* Ga3Al2As4Sb [R3m], +1.6% biaxial strain in the (0001) plane, other dimensions held: PET-MAD-S 1.6 (machine-learned potential) energy relative to the unstrained cell 5.516 meV/atom, mean in-plane stress, positive in tension 2.238 GPa
* monoclinic lithium niobate [C2/m], [100] axis strained uniaxially by +1.6%: PBEsol energy relative to the unstrained cell 1.222 meV/atom, uniaxial stress, positive in tension 2.461 GPa
* monoclinic ZnMgO2 [Cm], biaxially strained by -1.5% in the (001) plane: rigid-ion Morse (force field) energy relative to the unstrained cell 2.602 meV/atom, mean in-plane stress, positive in tension -2.371 GPa
* rhombohedral zinc germanium nitride [R3m], biaxially strained by +1.6% in the (0001) plane: PET-MAD-S 1.6 (machine-learned potential) energy relative to the unstrained cell 6.761 meV/atom, mean in-plane stress, positive in tension 5.702 GPa
* trigonal ZnHgCdS3 [P3m1], biaxially strained by -2.4% in the (0001) plane: Stillinger-Weber (force field) energy relative to the unstrained cell 11.96 meV/atom, mean in-plane stress, positive in tension -3.471 GPa
* MoWSe4, two-dimensional crystal, +1% in-plane biaxial strain: GFN1-xTB (tight binding) energy relative to the unstrained cell 2.101 meV/atom, mean in-plane stress, positive in tension 1.038 N/m
* trigonal Zn2SSe [P3m1], (0001)-plane biaxial strain: +2%, cell clamped out of plane: SevenNet-0 (machine-learned potential) energy relative to the unstrained cell 7.694 meV/atom, mean in-plane stress, positive in tension 2.693 GPa
* rock-salt silicon carbide, (001)-plane biaxial strain: +3%, cell clamped out of plane: PET-OMat-S (machine-learned potential) energy relative to the unstrained cell 25.36 meV/atom, mean in-plane stress, positive in tension 13.66 GPa
* CaCdGeP2 [P63mc], -1% uniaxial strain along [11-20]: r2SCAN energy relative to the unstrained cell 0.640 meV/atom, uniaxial stress, positive in tension -0.873 GPa
* Ge3Sn [P-3m1], +1.6% biaxial strain in the (0001) plane, other dimensions held: PBEsol energy relative to the unstrained cell 5.333 meV/atom, mean in-plane stress, positive in tension 2.131 GPa
* orthorhombic NiZrSi2 [Pmc2_1], biaxially strained by +1.5% in the (100) plane: MACE-MPA-0 (machine-learned potential) energy relative to the unstrained cell 5.631 meV/atom, mean in-plane stress, positive in tension 3.994 GPa
* tetragonal MnCuSb [I-4m2], [110] axis strained uniaxially by +3%: SevenNet-0 (machine-learned potential) energy relative to the unstrained cell 2.565 meV/atom, uniaxial stress, positive in tension 1.527 GPa